Calculated properties

tetragonal Al<sub>4</sub>ZnCu<sub>3</sub>Ca<sub>2</sub> [P-4m2, no. 115] | DFT-r2SCAN | ρλ along the worst axis 16.7 ×10⁻¹⁶ Ω m²
trigonal TiMg<sub>2</sub> [P-3m1, no. 164] | DFT-r2SCAN | ρλ along the worst axis 113 ×10⁻¹⁶ Ω m²
tetragonal Bi<sub>2</sub>Fe [I4/mcm, no. 140] | DFT-r2SCAN | ρλ along the worst axis 26.6 ×10⁻¹⁶ Ω m²
trigonal Pd<sub>9</sub>Ba<sub>3</sub>SbP<sub>2</sub> [P-3m1, no. 164] | DFT-r2SCAN | ρλ along the worst axis 52.4 ×10⁻¹⁶ Ω m²
Hf5Co2Ir [I4/mcm] | DFT-r2SCAN | ρλ along the worst axis 21.3 ×10⁻¹⁶ Ω m²
tetragonal IrNb<sub>2</sub>Ti<sub>2</sub> [I4/mmm, no. 139] | DFT-r2SCAN | ρλ along the worst axis 29.0 ×10⁻¹⁶ Ω m²
monoclinic GaIn<sub>2</sub>Ag<sub>2</sub> [C2/m, no. 12] | DFT-r2SCAN | ρλ along the worst axis 12.3 ×10⁻¹⁶ Ω m²
tetragonal Al<sub>2</sub>TiGe [I4/mmm, no. 139] | DFT-r2SCAN | ρλ along the worst axis 18.9 ×10⁻¹⁶ Ω m²
hexagonal TaTiGeC [P6<sub>3</sub>mc, no. 186] | DFT-r2SCAN | ρλ along the worst axis 18.2 ×10⁻¹⁶ Ω m²
orthorhombic Pt<sub>2</sub>Rh<sub>2</sub>La<sub>3</sub>Ge<sub>4</sub> [Immm, no. 71] | DFT-r2SCAN | ρλ along the worst axis 38.0 ×10⁻¹⁶ Ω m²
triclinic Na<sub>6</sub>IrO<sub>8</sub> [P-1, no. 2] | DFT-r2SCAN | ρλ along the worst axis 354 ×10⁻¹⁶ Ω m² | current spin polarisation P 100 %
rhombohedral Ga<sub>3</sub>Y [R-3m, no. 166] | DFT-r2SCAN | ρλ along the worst axis 28.1 ×10⁻¹⁶ Ω m²
orthorhombic MoW<sub>6</sub>V<sub>5</sub> [Immm, no. 71] | DFT-r2SCAN | ρλ along the worst axis 8.60 ×10⁻¹⁶ Ω m²
rhombohedral Li<sub>2</sub>Si [R-3m, no. 166] | DFT-r2SCAN | ρλ along the worst axis 65.8 ×10⁻¹⁶ Ω m²
Ba2AgAl [P21/m] | DFT-r2SCAN | ρλ along the worst axis 145 ×10⁻¹⁶ Ω m²
tetragonal Ni<sub>2</sub>B [I4/mcm, no. 140] | DFT-r2SCAN | ρλ along the worst axis 9.33 ×10⁻¹⁶ Ω m²
tetragonal MnMo<sub>4</sub>Ta<sub>5</sub> [P4/mmm, no. 123] | DFT-r2SCAN | ρλ along the worst axis 11.9 ×10⁻¹⁶ Ω m²
tetragonal In<sub>5</sub>PtCo<sub>4</sub> [P4/mmm, no. 123] | DFT-r2SCAN | ρλ along the worst axis 33.8 ×10⁻¹⁶ Ω m²
monoclinic SnPt<sub>5</sub> [C2/m, no. 12] | DFT-r2SCAN | ρλ along the worst axis 14.2 ×10⁻¹⁶ Ω m²
orthorhombic AuCu<sub>14</sub>Pt [Amm2, no. 38] | DFT-r2SCAN | ρλ along the worst axis 12.1 ×10⁻¹⁶ Ω m²
HfTa6Mo2 [C2/m] | DFT-r2SCAN | ρλ along the worst axis 16.1 ×10⁻¹⁶ Ω m²
tetragonal Ga<sub>4</sub>RhLaGe<sub>2</sub> [P4/mmm, no. 123] | DFT-r2SCAN | ρλ along the worst axis 22.2 ×10⁻¹⁶ Ω m²
tetragonal Ag<sub>2</sub>RhZr [I4/mmm, no. 139] | DFT-r2SCAN | ρλ along the worst axis 42.3 ×10⁻¹⁶ Ω m²
UNH [R-3m] | DFT-r2SCAN | ρλ along the worst axis 52.3 ×10⁻¹⁶ Ω m² | current spin polarisation P 100 %